| formula | symmetry | system | method | remark | result |
|---|---|---|---|---|---|
| ordered Hf2Sb0.5As0.5 | Cmcm | - | DFT-r2SCAN | - | atomic volume 20 Å³/atom |
| Be4CdTe5 | I-4m2 | (100) surface, 8.1 Å thick film | DFT-HSE06 | - | γ_surf 0.3 J m⁻² |
| Al2Y8Zn | C2/m | - | r2SCAN+SOC | doubtful: it includes the strain energy of another functional's geometry | E_f -0.2 eV/atom |
| ordered ScTe0.5S0.5 | P63/mmc | O_i^{×} defect, 32-atom simulation cell | DFT-PBEsol | - | near-Fermi-level density of states (DOS, window half-width ≈ 0.4 eV) 0.391 states/eV per atom |
| Au5Pd5Sr2 | Pmmm | Na_Sr defect (next to 6 Au and 12 Pd), 1 of 4 replaced | r2SCAN+SOC | doubtful: it includes the strain energy of another functional's geometry | energy of substitution 2.3 eV |
| CSi2 | I-4m2 | (100) surface, 9.7 Å thick film | DFT-PBEsol | doubtful: the k-mesh, or the interpolation on it, may be too coarse | electron work function 4.6 eV |
| AsFe2Ni | I4/mmm | - | r2SCAN+SOC | - | near-Fermi-level density of states (DOS, window half-width ≈ 0.2 eV) 0.363 states/eV per atom; largest local magnetic moment (spin contribution) 2.847 μB; largest orbital moment magnitude on any atom 0.043 μB |
| Ca2IrLa | Pnma | (100) surface, 11.3 Å thick film | DFT-HSE06 | - | electron work function 3.0 eV |
| F6MoSr | P312 | Ba_Sr defect, 1 of 6 replaced | LC-ωPBE | doubtful | calculated largest spacing between adjacent energy levels near the Fermi level 8.642 eV |
| HgLi2SnTe4 | I-42m | Sb_Sn defect, 1 of 4 replaced | DFT-r2SCAN | - | energy of substitution 1.1 eV |
| Cu2Sb2Se5 | - | V_Se^{×} defect (next to 2 Cu) in a sheet, 36-atom simulation cell | DFT-HSE06 | - | near-Fermi-level density of states (DOS, window half-width ≈ 0.4 eV) 0.386 states/eV per atom |
| Mg5Y | P4/mmm | (101) surface, 13.3 Å thick film | TM | - | near-Fermi-level density of states (DOS, window half-width ≈ 0.2 eV) 0.760 states/eV per atom |
| BrHIn | C2/m | (001) surface, 17.9 Å thick film | DFT (LDA) | doubtful: it includes the strain energy of another functional's geometry | γ_surf 0.2 J m⁻² |
| ordered LiGaSe1.5S0.5 | C2 | - | DFT-PBEsol | - | effective mass of electrons 0.25 m_e |
| Cd3Se7Zn4 | R3 | V_Se^{×} defect (next to 1 Cd and 3 Zn), supercell size: 28 atoms, reference: pure elements | DFT-r2SCAN | - | energy of formation 3.4 eV |
| Mg4Pt2InAl | P-6m2 | (11-20) surface, 6.7 Å film | HSEsol | - | electron work function 4.1 eV |